Computed values

## Ga₂AlP₂As in #156
GLLB-SC results
calculated direct band gap: 2.375 eV

## BaTiO3 in Amm2
HSE03 results
calculated largest eigenvalue gap in the neighborhood of the Fermi level: 3.550 eV
calculated E_gap (HOMO-LUMO): 3.550 eV
experimental value: BaTiO3 (tetragonal, P4mm): band gap 3.2 eV